[LAK on r²SCAN geometries] amorphous InGaZnO4 of low density (4.75 g/cm³), O atom (bonded to 3 Ga at 1.87 to 1.90 Å), defect-free, quenched sample 6 (remark: such values missed their lab check; a learned potential made the glass): ¹⁷O QCC (C_Q) = 5.34 MHz